PBEsol run on Lu3C2 [P-3m1] finished: bulk modulus = 62 GPa
r²SCAN run on CsBrF6 [R-3m], +3% uniaxial strain along [0001], other dimensions held (remark: doubtful) finished: electron effective mass = 1.95 m_e
LDA+U run on MnO [R-3m] finished: magnetic moment = 0.00 μB/atom
r²SCAN run on BaMnBi2O8 [C2/m] finished: formation energy = -1.45 eV/atom
r²SCAN run on Zn4Hg3Se3Te4 [R3m], +2% equibiaxial strain in (0001) finished: lattice constant a = 4.404 Å, lattice constant c = 74.07 Å, density = 6.449 g/cm³, mean distance to the nearest neighbour = 2.632 Å, shortest distance from Se to its first shell of neighbours = 2.452 Å, longest distance from Se to its first shell of neighbours = 2.663 Å
r²SCAN run on MgGaF5 [C2/c] finished: electron effective mass = 0.57 m_e
PBEsol run on zinc-blende magnesium selenide finished: Poisson's ratio (Hill average) = 0.358, longitudinal speed of sound in a polycrystal = 4.558 km/s, transverse speed of sound in a polycrystal = 2.144 km/s, elastic Debye temperature = 242.0 K
AM05 run on CaZn2O3 [P3m1] (remark: doubtful) finished: hole mass (harmonic mean over directions) = 1.166 m_e
PBEsol run on Ag2SiS3 [P2_1/c], ε_[010] = +3%, uniaxial finished: theoretical band gap = 1.30 eV
HSE06 run on FeSbO4 [I41md] finished: theoretical band gap = 2.86 eV
r2SCAN+rVV10 run on PdPbS2Te [C2/m] finished: formation energy = -0.35 eV/atom
HSEsol run on AgSnTlS3 [Cmcm], +1.6% equibiaxial strain in (001) (remark: doubtful) finished: extinction coefficient at 589 nm = 0.567
PBEsol run on CeFeSi2 [Cmcm] finished: formation energy = -0.68 eV/atom
r²SCAN run on MgRePd6 [I4mm] finished: volume = 15.0 Å³/atom
MACE-MPA-0 (machine-learned potential) run on Ti2NbGe2 [P4/mbm] finished: shear modulus (Hill average) = 90.84 GPa, Young's modulus (Hill average) = 228.6 GPa, elastic constant C11 = 306.9 GPa, elastic constant C12 = 107.0 GPa, elastic constant C13 = 100.3 GPa, elastic constant C33 = 213.2 GPa
PBEsol run on Sc3CoIn3Ge2 [P-62m] finished: elastic constant C33 = 148.5 GPa, elastic constant C44 = 74.58 GPa, Poisson's ratio (Hill average) = 0.245, longitudinal speed of sound in a polycrystal = 5.083 km/s, transverse speed of sound in a polycrystal = 2.954 km/s, elastic Debye temperature = 367.4 K
r²SCAN run on AgCuZn4 [C2/m] finished: density = 8.574 g/cm³, mean distance to the nearest neighbour = 2.603 Å, lattice constant a = 9.031 Å, lattice constant b = 3.355 Å, lattice constant c = 5.840 Å, β of the conventional cell = 108.6 °
HSE06 run on Cs2NiBr5 [P4/mmm] finished: formation energy = -1.32 eV/atom
MACE-MPA-0 (machine-learned potential) run on Al4Ir3RhCo2 [Amm2] finished: shear modulus (Hill average) = 102.2 GPa, Young's modulus (Hill average) = 263.4 GPa, Poisson's ratio (Hill average) = 0.289, longitudinal speed of sound in a polycrystal = 5.451 km/s, transverse speed of sound in a polycrystal = 2.969 km/s, elastic Debye temperature = 419.6 K
PBEsol run on Y2Ti2Rh3 [R-3m] finished: formation energy = -0.68 eV/atom
PET-OMat-S (machine-learned potential) run on BeHg4Se3S2 [Imm2], at p = 1 GPa finished: volume = 25.6 Å³/atom
PBEsol run on K6Bi2SC4O16 [Fd-3] finished: volume = 16.0 Å³/atom
PBEsol run on Co4PtCu [P-6] (remark: without LO-TO splitting) finished: highest zone-center phonon = 276 cm-1
rVV10+SOC run on NbVS2Se2 [P-3m1] finished: density of states within about 0.2 eV of the Fermi level = 0.617 states/eV per atom, largest spin moment on one atom = 0.819 μB, largest orbital moment on one atom, in size = 0.010 μB